First-principles data

r²SCAN+rVV10 predicts that an Al$_2$Ca$_3$N$_4$(100) slab (C2/c) has an IP of 2.18 eV.
r²SCAN predicts that a Ga$_4$P$_4$SZn(11$\bar{2}$0) slab (R3m) has an IP of 5.60 eV.
r²SCAN+rVV10 gives the (102) surface of BeAl2SiN4 (I-42m) an IP of 5.36 eV.
r²SCAN gives an AlAsSeZn(11$\bar{2}$0) slab (R3m) an IP of 5.78 eV.
r²SCAN predicts that an O$_7$Si$_2$SrZr(100) slab (P2$_1$/c) has an IP of 6.77 eV.
r²SCAN predicts that an As$_2$SrZn$_2$(102) slab (Pnma) has an IP of 2.83 eV.
r²SCAN predicts that a La$_2$MnO$_6$Ti(111) slab (P2$_1$/c) has an IP of 4.11 eV.
r²SCAN+rVV10 gives the (0001) surface plane of magnesium bromide (MgBr$_2$) (R$\bar{3}$m) an IP of 7.73 eV.
r²SCAN predicts that a Dy$_2$S$_5$Sn(100) slab (Pbam) (remark: 4f levels left out) has an IP of 6.27 eV.
r²SCAN predicts that the (111) surface of Ca3MoO6 (P21/c) has an IP of 5.68 eV.
r²SCAN gives the (100) surface of Na2CdGeS4 (I-4) an IP of 6.04 eV.
r²SCAN predicts that an AlInO$_4$Zn(110) slab (Cmcm) has an IP of 6.40 eV.
r²SCAN gives an AlGa$_2$P$_3$(100) slab (I$\bar{4}$m2) an IP of 5.70 eV.
r²SCAN predicts that a rutile hafnium oxide(110) slab has an IP of 7.48 eV.
r²SCAN predicts that the (100) surface plane of aluminum oxyfluoride (AlOF) (Pnma) has an IP of 7.90 eV.
r²SCAN predicts that a CdGa$_4$P$_4$S(11$\bar{2}$0) slab (R3m) has an IP of 5.64 eV.
r²SCAN+rVV10 gives the (01$\bar{1}$2) surface plane of magnesium cyanamide (MgCN$_2$) (R$\bar{3}$m) an IP of 5.65 eV.
r²SCAN+rVV10 gives the (001) surface of RbSH (P21/m) an IP of 4.61 eV.
r²SCAN gives a Mg$_6$S$_5$Se(131) slab (C2/m) an IP of 5.72 eV.
r²SCAN gives the (001) surface of CaGa2S4 (Imma) an IP of 6.67 eV.
r²SCAN gives the (100) surface of Sr12Al14O33 (I-4) an IP of 4.87 eV.
r²SCAN+rVV10 gives an AgCd$_2$GaS$_4$(102) slab (I$\bar{4}$2m) an IP of 5.95 eV.
r²SCAN+U+rVV10 predicts that a NiO$_6$Pt$_3$(021) slab (Cmmm) has an IP of 6.12 eV.
r²SCAN gives a Ba$_3$MgO$_8$Si$_2$(10$\bar{1}$0) slab (P$\bar{3}$) an IP of 5.61 eV.
r²SCAN predicts that a Ba$_2$S$_3$Zn(013) slab (Pnma) has an IP of 4.62 eV.
r²SCAN gives a BiInO$_4$(010) slab (Cmmm) an IP of 7.81 eV.
r²SCAN predicts that a KO$_2$Sn(010) slab (P$\bar{1}$) has an IP of 3.63 eV.
r²SCAN predicts that a CaSnSr(100) slab (Pnma) has an IP of 2.38 eV.
r²SCAN+rVV10 predicts that a zinc-blende boron phosphide(110) slab has an IP of 5.71 eV.
r²SCAN+rVV10 predicts that a Cs$_2$F$_4$OTe(010) slab (Cmcm) has an IP of 5.72 eV.
r²SCAN gives a Ga$_2$La$_4$O$_9$(011) slab (P2$_1$/c) an IP of 4.93 eV.
r²SCAN predicts that the (100) surface of BaTa2O6 (Pbam) has an IP of 6.08 eV.